DFT-LDA gives Zr₄MoGe₃ (I4/mcm) (remark: doubtful: it includes the strain energy of another functional's geometry) a ΔEf of -0.8 eV/atom.
r²SCAN predicts that Pb₆SSe₃Te₂ (Pmm2) has a calculated largest spacing between adjacent energy levels near the Fermi level of 0.633 eV and a calculated HOMO-LUMO gap of 0.633 eV.
r²SCAN predicts that Pb substituting for Al (5-fold site) in Al2SiO5 (Pnnm) (1 in 8) (remark: doubtful: two programs disagree under PBEsol) has a ΔE_sub of 8.5 eV.
BEEF-vdW gives CaCuBi (P6₃mc) a calculated band gap of 0.0 eV.
HSE gives the MnAuZn₂ (100) surface (I4̄m2) (6.0 Å thick film) (remark: doubtful: it includes the strain energy of another functional's geometry) an E_surf of 1.1 J/m^2.
r2SCAN+SOC gives a neutral vacancy on the As sublattice (8-fold site) in Sr₂Ag₄SbAs₃ (P4̄m2) (30-atom host supercell) a DOS within ~0.4 eV of EF of 0.232 states/eV per atom.
HSE gives Te replacing As (site 6 of 6) in Ga₄PAs₃ (Cm) (1 in every 12 substituted) (remark: doubtful) a ΔE_sub of 1.4 eV.
HISS predicts that a neutral vacancy on the Cd sublattice (site 2 of 3) in Cd₃Se₂Te (Fdd2) (24-atom host supercell) has a calculated largest spacing between adjacent energy levels near the Fermi level of 1.784 eV and a calculated HOMO-LUMO gap of 1.784 eV.
r2SCAN+SOC gives a neutral vacancy on the Ta sublattice (site 2 of 3) in Ta₃Si₅C₈ (Pm) (32-atom supercell, referenced to the pure elements) (remark: doubtful: it includes the strain energy of another functional's geometry) an E_form of 2.1 eV.
r2SCAN+SOC predicts that the (110) surface of La2AgCu (P4/mmm) (7.9 Å film) has a DOS within ~0.2 eV of EF of 1.033 states/eV per atom.
LAK gives Ba₂Sb₂AsP₃ (P1) a DOS within ~0.4 eV of EF of 0.045 states/eV per atom.
PBEsol+DMFT predicts that CoAg (P-3m1) has a highest long-lived on-site d-electron moment in the paramagnetic (PM) phase of 1.100 Bohr magnetons, a maximum equal-time d-shell moment of 1.717 Bohr magnetons and a quasiparticle mass renormalization of 2.916.